Computed values

DD-r²SCAN gives Si on Hf's site next to Sr on Hf's site in HfO2 (space group Pca21) (in its lowest form at each charge) (remark: not checked against measurements) a minimum eigenvalue of the elastic dipole tensor P(q = -2), electron chemical potential at the VBM (positive for a defect that expands the host) of -0.4 eV, an intermediate principal value of the force dipole tensor (elastic dipole, positive for dilation of the crystal) in the -2 charge state, E<sub>F</sub> at the valence band top of 20.1 eV and a maximum principal elastic dipole, charge -2, E<sub>F</sub> − E<sub>VBM</sub> = 0 (positive for expansion) of 27.2 eV.
r²SCAN predicts that a nearest-neighbor Si<sub>Ge</sub>–N<sub>Ge</sub> pair in diamond-cubic germanium (lowest-energy structure taken separately for each charge) has a minimum eigenvalue of the elastic dipole tensor P(q = -1), electron chemical potential at the VBM (positive for a defect that expands the host) of -17.1 eV, an intermediate principal value of the force dipole tensor (elastic dipole, positive for dilation of the crystal) in the -1 charge state, E<sub>F</sub> at the valence band top of -16.6 eV and a maximum principal elastic dipole, charge -1, E<sub>F</sub> − E<sub>VBM</sub> = 0 (positive for expansion) of 2.5 eV.
DD-r²SCAN predicts that Co<sub>Y</sub> in cubic yttrium oxide (lowest-energy structure taken separately for each charge) (remark: the supercell may bias an open shell's anisotropy; not checked against measurements) has a lowest eigenvalue of the elastic dipole tensor in charge state 0 (positive for lattice expansion) of -15.3 eV, a second-largest principal component of the elastic dipole tensor for charge state 0 (positive if the defect expands the lattice) of -12.3 eV and a largest principal value of the elastic dipole tensor in charge state 0 (positive for lattice expansion) of -10.2 eV.
r²SCAN predicts that a nearest-neighbor Zr<sub>Al</sub>–Ge<sub>Al</sub> pair in w-aluminum nitride (lowest-energy structure taken separately for each charge) (remark: not checked against measurements) has a lowest eigenvalue of the elastic dipole tensor in charge state 0 (positive for lattice expansion) of 12.1 eV, a second-largest principal component of the elastic dipole tensor for charge state 0 (positive if the defect expands the lattice) of 20.2 eV and a largest principal value of the elastic dipole tensor in charge state 0 (positive for lattice expansion) of 27.5 eV.
HSE predicts that S<sub>Zn</sub> in zinc blende ZnS (lowest-energy structure taken separately for each charge) (remark: not checked against measurements) has a lowest eigenvalue of the elastic dipole tensor in charge state 0 (positive for lattice expansion) of -0.8 eV, a second-largest principal component of the elastic dipole tensor for charge state 0 (positive if the defect expands the lattice) of 7.3 eV and a largest principal value of the elastic dipole tensor in charge state 0 (positive for lattice expansion) of 8.1 eV.
r²SCAN gives a nearest-neighbor v<sub>O</sub>–C<sub>O</sub> pair in theta-alumina (space group C2/m, No. 12) (in the lowest-energy configuration along its migration path) (remark: depends on the cell's size; not checked against measurements) a lowest eigenvalue of the elastic dipole tensor in charge state 0 (positive for lattice expansion) of -29.1 eV, a second-largest principal component of the elastic dipole tensor for charge state 0 (positive if the defect expands the lattice) of 8.8 eV and a largest principal value of the elastic dipole tensor in charge state 0 (positive for lattice expansion) of 20.6 eV.
r²SCAN gives a nearest-neighbor Si<sub>In</sub>–Ga<sub>In</sub> pair in bixbyite indium oxide (space group Ia-3, No. 206) (lowest-energy structure taken separately for each charge) (remark: not checked against measurements) a minimum eigenvalue of the elastic dipole tensor P(q = +1), electron chemical potential at the VBM (positive for a defect that expands the host) of -21.9 eV, an intermediate principal value of the force dipole tensor (elastic dipole, positive for dilation of the crystal) in the +1 charge state, E<sub>F</sub> at the valence band top of -21.4 eV and a maximum principal elastic dipole, charge +1, E<sub>F</sub> − E<sub>VBM</sub> = 0 (positive for expansion) of -11.0 eV.
r²SCAN predicts that a nearest-neighbor Ni<sub>i</sub>–Se<sub>Si</sub> pair in diamond cubic silicon (space group Fd-3m, No. 227) (lowest-energy structure taken separately for each charge) has a minimum eigenvalue of the elastic dipole tensor P(q = +1), electron chemical potential at the VBM (positive for a defect that expands the host) of 3.4 eV, an intermediate principal value of the force dipole tensor (elastic dipole, positive for dilation of the crystal) in the +1 charge state, E<sub>F</sub> at the valence band top of 6.2 eV and a maximum principal elastic dipole, charge +1, E<sub>F</sub> − E<sub>VBM</sub> = 0 (positive for expansion) of 9.1 eV.
HSE gives interstitial As in C (space group Fd-3m) (in the lowest form on its migration path) (remark: a rival form or path lies close; the same calculation in r2SCAN missed its lab check) a minimum eigenvalue of the elastic dipole tensor P(q = -1), electron chemical potential at the VBM (positive for a defect that expands the host) of 42.8 eV, an intermediate principal value of the force dipole tensor (elastic dipole, positive for dilation of the crystal) in the -1 charge state, E<sub>F</sub> at the valence band top of 54.9 eV and a maximum principal elastic dipole, charge -1, E<sub>F</sub> − E<sub>VBM</sub> = 0 (positive for expansion) of 96.9 eV.
DD-r²SCAN predicts that Si on In's site next to a vacancy of In in CuAu-I ordered InGaAs2 (space group P-4m2) (an ordered alloy, in its lowest form at each charge) (remark: not checked against measurements) has a minimum eigenvalue of the elastic dipole tensor P(q = -2), electron chemical potential at the VBM (positive for a defect that expands the host) of -18.7 eV, an intermediate principal value of the force dipole tensor (elastic dipole, positive for dilation of the crystal) in the -2 charge state, E<sub>F</sub> at the valence band top of -17.2 eV and a maximum principal elastic dipole, charge -2, E<sub>F</sub> − E<sub>VBM</sub> = 0 (positive for expansion) of -13.4 eV.
HSE gives N<sub>i</sub> in cassiterite (tin dioxide) (in the lowest-energy configuration along its migration path) (remark: not checked against measurements) a minimum eigenvalue of the elastic dipole tensor P(q = +3), electron chemical potential at the VBM (positive for a defect that expands the host) of 9.9 eV, an intermediate principal value of the force dipole tensor (elastic dipole, positive for dilation of the crystal) in the +3 charge state, E<sub>F</sub> at the valence band top of 16.4 eV and a maximum principal elastic dipole, charge +3, E<sub>F</sub> − E<sub>VBM</sub> = 0 (positive for expansion) of 19.4 eV.
DD-r²SCAN predicts that a nearest-neighbor v<sub>Ge</sub>–Sb<sub>Ge</sub> pair in rutile germanium dioxide (lowest-energy structure taken separately for each charge) (remark: not checked against measurements) has a minimum eigenvalue of the elastic dipole tensor P(q = -3), electron chemical potential at the VBM (positive for a defect that expands the host) of 14.3 eV, an intermediate principal value of the force dipole tensor (elastic dipole, positive for dilation of the crystal) in the -3 charge state, E<sub>F</sub> at the valence band top of 21.4 eV and a maximum principal elastic dipole, charge -3, E<sub>F</sub> − E<sub>VBM</sub> = 0 (positive for expansion) of 26.4 eV.